{"formula": "intermetallic WRh5", "sg": "P-62m", "case": "neutral missing tungsten atom (v(W)), supercell of 36 atoms, under tungsten-rich conditions", "xc": "DFT (PBEsol)", "ΔE_f [eV]": 3.68}
{"formula": "Y6Ge2SbSe3", "sg": "P-1", "case": "neutral antimony-on-selenium antisite defect (Sb(Se)) (site 1 of 2), relative to the pure elements, supercell of 36 atoms", "xc": "hybrid DFT (HSE06)", "remark": "doubtful: it includes the strain energy of another functional's geometry", "ΔE_f [eV]": 1.62}
{"formula": "intermetallic Ni2AuAgSn4", "sg": "C2/m", "case": "neutral missing tin atom (v(Sn)) (next to 1 Ag, 2 Au and 3 Ni), relative to the pure elements, supercell of 32 atoms", "xc": "r2SCAN+rVV10", "ΔE_f [eV]": 2.29}
{"formula": "barium aluminum germanide (Ba2Al7Ge)", "sg": "P-4m2", "case": "neutral carbon interstitial (C(i)), relative to the pure elements, supercell of 40 atoms", "xc": "mBEEF", "remark": "doubtful: it includes the strain energy of another functional's geometry", "ΔE_f [eV]": 0.85}
{"formula": "intermetallic V6MoAl", "sg": "Pm-3", "case": "neutral molybdenum-on-vanadium antisite defect (Mo(V)), relative to the pure elements, supercell of 32 atoms", "xc": "DFT (r2SCAN)", "ΔE_f [eV]": -0.12}
{"formula": "Hf3W3C4Si2", "sg": "P3m1", "case": "neutral missing hafnium atom (v(Hf)) (site 3 of 3), relative to the pure elements, supercell of 48 atoms", "xc": "MACE-MPA-0 (machine-learned potential)", "ΔE_f [eV]": 6.02}
{"formula": "Y2CrAgC", "sg": "P4/mmm", "case": "neutral Y vacancy, 30-atom cell, from the pure elements", "xc": "DFT (PBEsol)", "ΔE_f [eV]": 4.20}
{"formula": "Sc2Ni5Cu5", "sg": "Pmmm", "case": "neutral Sc interstitial, 24-atom cell, from the pure elements", "xc": "PET-OMat-S (machine-learned potential)", "ΔE_f [eV]": 0.65}
{"formula": "TaMo7", "sg": "P4/mmm", "case": "neutral Ta vacancy, 32-atom cell, Ta-rich", "xc": "DFT (r2SCAN)", "ΔE_f [eV]": 4.06}
{"formula": "lead cobalt fluoride (PbCo2F6)", "sg": "P-31m", "case": "neutral cobalt interstitial (Co(i)), relative to the pure elements, supercell of 27 atoms", "xc": "DFT (r2SCAN)", "remark": "doubtful: two programs disagree under PBEsol", "ΔE_f [eV]": 2.86}
{"formula": "LaBiO2Te", "sg": "I4mm", "case": "neutral missing lanthanum atom (v(La)), relative to the pure elements, supercell of 25 atoms", "xc": "r2SCAN+rVV10", "remark": "doubtful: the cell, or its vacuum, may be too small for this result", "ΔE_f [eV]": 9.53}
{"formula": "niobium tin platinum sulfide (NbSnPt2S8)", "sg": "C2/m", "case": "neutral missing sulfur atom (v(S)) (site 3 of 4), relative to the pure elements, supercell of 24 atoms", "xc": "PET-OMAD-S (machine-learned potential)", "remark": "doubtful: it includes the strain energy of another functional's geometry", "ΔE_f [eV]": 2.09}
{"formula": "intermetallic LaPtSn", "sg": "P31m", "case": "neutral missing lanthanum atom (v(La)), relative to the pure elements, supercell of 27 atoms", "xc": "DFT (r2SCAN)", "ΔE_f [eV]": 3.46}
{"formula": "Mg2Sc6C", "sg": "Fm-3m", "case": "neutral Sc vacancy, 36-atom cell, from the pure elements", "xc": "DFT (r2SCAN)", "ΔE_f [eV]": 2.44}
{"formula": "intermetallic Ti3MoAl2", "sg": "P-3m1", "case": "neutral titanium-on-molybdenum antisite defect (Ti(Mo)), relative to the pure elements, supercell of 54 atoms", "xc": "hybrid DFT (HSE06)", "remark": "doubtful: it includes the strain energy of another functional's geometry", "ΔE_f [eV]": 1.12}
{"formula": "intermetallic BaPtAl2", "sg": "Cmcm", "case": "neutral missing barium atom (v(Ba)), relative to the pure elements, supercell of 32 atoms", "xc": "optB88-vdW", "remark": "doubtful: it includes the strain energy of another functional's geometry", "ΔE_f [eV]": 2.47}